First-principles data

| Formula | Case | Theory | Result |
|---|---|---|---|
| calcium–osmium neutral-atom pair in isolation | lowest-energy state found, separate α and β spatial orbitals | scalar-relativistic r²SCAN | expectation value of the total spin-squared operator S² at r = 0.7 Å 0.00; expectation value of the total spin-squared operator S² at r = 0.8 Å 0.00; expectation value of the total spin-squared operator S² at r = 0.9 Å 0.00; expectation value of the total spin-squared operator S² at r = 1 Å 0.00; expectation value of the total spin-squared operator S² at r = 1.1 Å 0.00; expectation value of the total spin-squared operator S² at r = 1.2 Å 0.00 |
| ruthenium–lead neutral-atom pair in isolation | lowest-energy state found, separate α and β spatial orbitals | scalar-relativistic r²SCAN | expectation value of the total spin-squared operator S² at r = 1.5 Å 0.00; expectation value of the total spin-squared operator S² at r = 1.6 Å 0.33; expectation value of the total spin-squared operator S² at r = 1.8 Å 2.04; expectation value of the total spin-squared operator S² at r = 2 Å 2.05; expectation value of the total spin-squared operator S² at r = 2.2 Å 2.15; expectation value of the total spin-squared operator S² at r = 2.4 Å 2.40 |
| platinum–gold neutral-atom pair in isolation | lowest-energy state found, separate α and β spatial orbitals | scalar-relativistic r²SCAN | expectation value of the total spin-squared operator S² at r = 0.45 Å 1.78; expectation value of the total spin-squared operator S² at r = 0.5 Å 0.76; expectation value of the total spin-squared operator S² at r = 0.6 Å 0.75; expectation value of the total spin-squared operator S² at r = 0.7 Å 0.76; expectation value of the total spin-squared operator S² at r = 0.8 Å 0.76; expectation value of the total spin-squared operator S² at r = 0.9 Å 0.76 |
| an isolated pair of neutral Br and Pd atoms | lowest electronic state found, spin-unrestricted | scalar-relativistic r²SCAN | expectation value of the total spin-squared operator S² at r = 0.3 Å 0.75; expectation value of the total spin-squared operator S² at r = 0.35 Å 1.75; expectation value of the total spin-squared operator S² at r = 0.4 Å 0.75; expectation value of the total spin-squared operator S² at r = 0.45 Å 0.75; expectation value of the total spin-squared operator S² at r = 0.5 Å 0.75; expectation value of the total spin-squared operator S² at r = 0.6 Å 0.75 |
| tantalum–thallium neutral-atom pair in isolation | lowest-energy state found, separate α and β spatial orbitals | scalar-relativistic r²SCAN | expectation value of the total spin-squared operator S² at r = 1.6 Å 6.07; expectation value of the total spin-squared operator S² at r = 1.8 Å 6.11; expectation value of the total spin-squared operator S² at r = 2 Å 12.01; expectation value of the total spin-squared operator S² at r = 2.2 Å 12.01; expectation value of the total spin-squared operator S² at r = 2.4 Å 12.01; expectation value of the total spin-squared operator S² at r = 2.6 Å 6.06 |
| lithium–sulfur neutral-atom pair in isolation | lowest-energy state found, separate α and β spatial orbitals | scalar-relativistic r²SCAN | expectation value of the total spin-squared operator S² at r = 0.6 Å 0.76; expectation value of the total spin-squared operator S² at r = 0.7 Å 0.76; expectation value of the total spin-squared operator S² at r = 0.8 Å 0.76; expectation value of the total spin-squared operator S² at r = 0.9 Å 0.76; expectation value of the total spin-squared operator S² at r = 1 Å 0.75; expectation value of the total spin-squared operator S² at r = 1.1 Å 0.76 |
| cobalt–technetium neutral-atom pair in isolation | lowest-energy state found, separate α and β spatial orbitals | scalar-relativistic r²SCAN | expectation value of the total spin-squared operator S² at r = 2 Å 12.08 |
| an isolated pair of neutral Mg and Hf atoms | lowest electronic state found, spin-unrestricted | scalar-relativistic r²SCAN | expectation value of the total spin-squared operator S² at r = 1.2 Å 6.17; expectation value of the total spin-squared operator S² at r = 1.3 Å 6.21; expectation value of the total spin-squared operator S² at r = 1.4 Å 6.02; expectation value of the total spin-squared operator S² at r = 1.5 Å 0.00; expectation value of the total spin-squared operator S² at r = 1.6 Å 0.00; expectation value of the total spin-squared operator S² at r = 1.8 Å 6.02 |
| free pair of neutral ruthenium atoms | lowest-energy state found, separate α and β spatial orbitals | scalar-relativistic r²SCAN | expectation value of the total spin-squared operator S² at r = 0.3 Å 0.00; expectation value of the total spin-squared operator S² at r = 0.35 Å 6.00; expectation value of the total spin-squared operator S² at r = 0.4 Å 0.00; expectation value of the total spin-squared operator S² at r = 0.45 Å 2.33; expectation value of the total spin-squared operator S² at r = 0.5 Å 6.02; expectation value of the total spin-squared operator S² at r = 0.6 Å 12 |
| silicon–cesium neutral-atom pair in isolation | lowest-energy state found, separate α and β spatial orbitals | scalar-relativistic r²SCAN | expectation value of the total spin-squared operator S² at r = 0.6 Å 3.76; expectation value of the total spin-squared operator S² at r = 0.7 Å 3.76; expectation value of the total spin-squared operator S² at r = 0.8 Å 3.77; expectation value of the total spin-squared operator S² at r = 0.9 Å 3.77; expectation value of the total spin-squared operator S² at r = 1 Å 3.77; expectation value of the total spin-squared operator S² at r = 1.1 Å 3.77 |
| lithium–nitrogen neutral-atom pair in isolation | lowest-energy state found, separate α and β spatial orbitals | scalar-relativistic r²SCAN | expectation value of the total spin-squared operator S² at r = 1.2 Å 2.01; expectation value of the total spin-squared operator S² at r = 1.3 Å 2.01; expectation value of the total spin-squared operator S² at r = 1.4 Å 2.01; expectation value of the total spin-squared operator S² at r = 1.5 Å 2.02 |
| aluminum–vanadium neutral-atom pair in isolation | lowest-energy state found, separate α and β spatial orbitals | scalar-relativistic r²SCAN | expectation value of the total spin-squared operator S² at r = 1.6 Å 2.22; expectation value of the total spin-squared operator S² at r = 1.8 Å 12.01; expectation value of the total spin-squared operator S² at r = 2 Å 12.01; expectation value of the total spin-squared operator S² at r = 2.2 Å 12.01 |